Relaxed structures from a DFT study of HfCp2Cl2 adsorbed on bare Co(0001)

They can include metastable forms and reference structures, such as a clean host or a free molecule. Learned potentials proposed many of the starting structures, and made any amorphous part.

A slab (C10Cl2Co64H10Hf, net moment 115.5 μB), relaxed in r2SCAN+rVV10 with the first 32 atoms held:
87
Lattice="9.8533 0 0 -4.9267 8.5332 0 0 0 27" pbc="T T F"
Co 0 1.422 5
Co 2.463 1.422 5
Co 4.927 1.422 5
Co 7.39 1.422 5
Co -1.232 3.555 5
Co 1.232 3.555 5
Co 3.695 3.555 5
Co 6.158 3.555 5
Co -2.463 5.689 5
Co 0 5.689 5
Co 2.463 5.689 5
Co 4.927 5.689 5
Co -3.695 7.822 5
Co -1.232 7.822 5
Co 1.232 7.822 5
Co 3.695 7.822 5
Co 1.232 0.711 7.001
Co 3.695 0.711 7.001
Co 6.158 0.711 7.001
Co 8.622 0.711 7.001
Co 0 2.844 7.001
Co 2.463 2.844 7.001
Co 4.927 2.844 7.001
Co 7.39 2.844 7.001
Co -1.232 4.978 7.001
Co 1.232 4.978 7.001
Co 3.695 4.978 7.001
Co 6.158 4.978 7.001
Co -2.463 7.111 7.001
Co 0 7.111 7.001
Co 2.463 7.111 7.001
Co 4.927 7.111 7.001
Co 7.357 1.442 9.041
Co 4.884 1.453 9.037
Co -1.262 3.572 9.046
Co -0.041 5.714 9.031
Co 2.433 5.706 9.049
Co -1.281 7.842 9.048
Co 1.192 7.849 9.04
Co -0.038 1.448 9.109
Co 2.414 1.441 9.078
Co 1.183 3.574 9.081
Co 3.642 3.583 9.068
Co 6.115 3.593 9.056
Co -2.518 5.716 9.069
Co 4.89 5.709 9.114
Co 3.675 7.837 9.069
Co -3.742 7.851 9.096
Co 3.689 0.722 10.948
Co 7.358 2.863 10.946
Co -1.259 4.988 10.944
Co -0.024 7.126 10.949
Co 2.408 7.136 10.948
Co 6.12 0.737 10.957
Co 8.553 0.707 10.987
Co 4.894 2.847 10.963
Co 2.438 2.855 11.01
Co 1.194 5.026 10.957
Co 3.625 4.994 11.034
Co -2.476 7.148 11.005
Co 1.194 0.722 11.107
Co -0.041 2.877 11.055
Co 6.16 4.974 11.052
Co 4.896 7.174 11.108
Cl 4.906 5.683 13.027
H -1.538 6.686 13.042
Cl 1.149 2.083 13.081
H 7.737 1.248 13.164
H 2.481 7.16 13.589
H 3.572 0.739 13.715
C -1.987 7.155 13.915
Hf -4.343 8.144 13.895
C 8.128 0.683 14.006
C 3.012 7.842 14.24
C -1.859 8.507 14.289
H -2.965 5.434 14.931
C -2.719 6.484 14.926
C 8.877 1.214 15.088
H -0.678 2.244 15.203
C 2.392 0.153 15.518
C 3.665 7.507 15.45
H 3.709 6.523 15.894
C -3.038 7.422 15.924
C 9.136 0.167 15.99
H 2.299 1.083 16.061
H -3.571 7.206 16.835
H 9.666 0.264 16.923
